Calculated properties

compound  symmetry  theory  density [g/cm³]  energy above competing phases [meV/atom]  cohesive energy [eV/atom]
KNbW6S14  P-6  r2SCAN+rVV10  5.58  -1  5.61